Formula  Space group  Functional  Remark  Formation enthalpy [eV per atom]
ordered Cd3P0.5As1.5  R-3m  PET-OMAD-S (machine-learned potential)  -  0.13
ordered Si1.5Ge0.5C  P3m1  DFT-PBE  -  0.07
ZnIn2Se4  Ama2  DFT-PBE  doubtful: it includes the strain energy of another functional's geometry  -0.58
ordered AlP0.5Sb0.5  F-43m  rSCAN  doubtful: it includes the strain energy of another functional's geometry  -0.44
Ag2CuAl  P3m1  MACE-MPA-0 (machine-learned potential)  -  -0.03
Ga2AlAs2Sb  P3m1  PBE+D3(BJ)  -  -0.25
InNaO  P-42m  DFT (LDA)  doubtful: it includes the strain energy of another functional's geometry  -0.89
La2FeAlO6  Fm-3m  DFT-PBE  doubtful: it includes the strain energy of another functional's geometry  -2.87